Simulation summary

InGaZnO4 in the amorphous phase, O atom (bonded to 2 In and 1 Ga; to 2 In, 1 Ga and 1 Zn without the defect; 3.55 Å from the defect) at an O vacancy holding one H (charge -1; as H on metal; the missing O was bonded to 2 In and 1 Zn; nearest metals In at 1.9 Å, Zn at 2.2 Å, In at 2.2 Å, Ga at 3.3 Å and Ga at 3.6 Å)
functional: r2SCAN
remark: such values missed their lab check; a learned potential made the glass; it may ionize in a larger cell; metals trap two of the electrons, and in HSE06 such forms are almost never as stable as charge +1; includes a lasting rearrangement of the glass
nuclear quadrupole coupling constant C_Q of ¹⁷O: 3.24 MHz
EFG tensor asymmetry: 0.48